Computed values

Formula; Theory; Remark; Migration barrier of the pair of substitutional S and a vacancy on Cu sites (along [1-10]) [eV]; Migration barrier of the pair of substitutional S and a vacancy on Cu sites (along [11-6]) [eV]; Migration barrier of the S interstitial or interstitialcy (along [1-10]) [eV]; Migration barrier of the S interstitial or interstitialcy (along [11-6]) [eV]
S diffusion along the Σ19 (331)[1-10] symmetric tilt grain boundary in fcc Cu; DFT-r2SCAN; this method missed its lab check; 0.50; 0.59; 0.47; 1.27